First-principles data

At the r2SCAN level, InSiTe3 in C2/m shows a hole effective mass (harmonic mean over directions) of 0.421 m₀.

At the optB88-vdW level, BaB6 in Pm-3m shows a modulus of rigidity (Hill average) of 130.3 GPa, a VRH-averaged elastic modulus E of 300.5 GPa, a second-order elastic constant C11 of 373.2 GPa, a second-order elastic constant C12 of 30.02 GPa, a second-order elastic constant C44 of 108.2 GPa and a Poisson's ratio (Hill) of 0.153. When it is measured, the Young's modulus is 385.4 GPa (293 K).